Calculated properties

non-crystalline InGaZnO4 formed by cooling at 3 kelvin per picosecond, Ga atom (bonded to 4 O; 3.61 Å from the defect) at interstitial H (charge -1; as H on metal; nearest metals In at 1.7 Å, Zn at 2.5 Å, Ga at 2.7 Å, Ga at 2.7 Å and Ga at 3.6 Å) | LAK on r²SCAN geometries (remark: such values missed their lab check; a learned potential made the glass; usually not the lowest form at this charge; includes a lasting rearrangement of the glass) | ⁷¹Ga quadrupole coupling constant (C_Q): 18.2 MHz